Calculated properties

Compound	Symmetry	Functional	Mean Hf-site bond distance (CN = 16) [Å]
Hf4Ir7Co	C2/m	DFT (PBEsol)	3.044